ScZrRuCo (F-43m); PBEsol; elastic constant C44: 62.27 GPa; Poisson's ratio νH in the Hill approximation: 0.317; polycrystalline longitudinal elastic wave velocity vl: 5.737 km/s; transverse elastic wave velocity in the polycrystal: 2.971 km/s; Debye temperature from elastic wave velocities: 395.0 K